First-principles data

compound & system & functional & remark & result \\
\hline
OH-terminated amorphous HfO$_2$ (6.7 OH nm⁻²) & reaction O-[C3H9Si]* + Hf(OiPr)4 → O-Hf(OiPr)3* + [C3H9Si]OiPr (Hf(OiPr)4 = tetraisopropoxohafnium) at a full inhibitor layer of (dimethylamino)trimethylsilane (bound by SiMe3(NMe2) + H* → SiC3H9* + C2H7N; 2.5 per nm²), less one molecule per cell,, 1.19 nm² cell, gas at 10 Pa & transition-state theory on ωB97M-V//r2SCAN+rVV10 & not checked against measurements; an upper limit; one patch of a glass that a learned potential made; with estimated vibrations & log10 of the rate constant of desorption of the gaseous product in s⁻¹ (250 °C) 10.9; log10 of the reaction probability per collision (250 °C) 0.0 \\
OH-terminated amorphous SiO$_2$ (4.1 OH nm⁻²) & reaction O-H* + Ru(EtCp)2 → O-Ru(EtCp)* + EtCpH (Ru(EtCp)2 = bis(ethylcyclopentadienyl)ruthenium) at a full inhibitor layer of 1,3-diisopropylimidazol-2-ylidene (bound by IiPr + H* → C9H17N2*; 0.7 per nm²), 1.45 nm² cell, gas at 10 Pa & transition-state theory on optB88-vdW//r2SCAN+rVV10 & not checked against measurements; one patch of a glass that a learned potential made; the slab has a lower form; with estimated vibrations & log10 of the rate constant of desorption of the gaseous product in s⁻¹ (250 °C) 0.9 \\
amorphous Si3N4 with 4.3 NH2 and 4.3 NH per nm² & reaction NH2* + OctPO3H2 → C8H18O3P* + NH3 (OctPO3H2 = octylphosphonic acid), 2.33 nm² cell, gas at 10 Pa & transition-state theory on HSE06-D3(BJ)//r2SCAN+rVV10 & not checked against measurements; its edge-sharing tetrahedra may be unusually reactive; one patch of a glass that a learned potential made; other bonds change too; the slab has a lower form & log10 of the rate constant of desorption of the gaseous product in s⁻¹ (250 °C) 9.8 \\
amorphous WO3 with 4.1 OH per nm² (a model of tungsten's native oxide), carrying the product of O-H* + Ru(acac)2(CO)2 → O-Ru(acac)(CO)2* + Hacac & reaction Ru(acac)(CO)2* + H2 → RuH(CO)2* + Hacac, 1.46 nm² cell, gas at 10 Pa & transition-state theory on ωB97M-V//r2SCAN+rVV10 & not checked against measurements; one patch of a glass that a learned potential made; the precursor's own reaction is doubtful & log10 of the rate constant of desorption of the gaseous product in s⁻¹ (250 °C) 12.6 \\
pristine (100) surface of TiN & reaction C4H7O2* + H2 → nPrCOOH + H* at a full inhibitor layer of butanoic acid (bound by nPrCOOH → C4H7O2* + ½ H2; 5.6 per nm²), 1.78 nm² cell, gas at 10 Pa & transition-state theory on r2SCAN+rVV10 & this method missed its lab check on layers' densities and losses; other bonds change too & log10 of the rate constant of desorption of the gaseous product in s⁻¹ (250 °C) 5.7; log10 of the reaction probability per collision (250 °C) -27.3 \\
Si(100)-(2×1), with one OH and one H on each dimer, and every OH on the same side of the row & reaction O-H* + MoOCl4 → O-MoOCl3* + HCl, 1.18 nm² cell, gas at 10 Pa & transition-state theory on optB88-vdW//r2SCAN+rVV10 & not checked against measurements; other bonds change too & log10 of the rate constant of desorption of the gaseous product in s⁻¹ (250 °C) 12.7 \\